First-principles data

crystal & symmetry & theory & computed E$_g$ [eV] \\
\hline
Ge1 Si5 & Fmm2, No. 42 & HSE06 & 0.7 \\
ZrSnPt2Se8 & P1 & HSE06 & 1.1 \\